DFT results

r²SCAN+rVV10 gives polar Pca2₁ ZrO2 with cation-site Sc and anion-site H fractions of 3.12% and 1.56% respectively (mechanically free, single Zr31ScO63H SQS, monodomain, long axis as 1, polarization as 3, sign of P taken from the fluorite reference) a clamped-ion piezoelectric constant e33 of 0.65 C/m², an internal-strain part of the piezoelectric constant e33 of -2.20 C/m² and a clamped-ion elastic constant C33 of 419 GPa.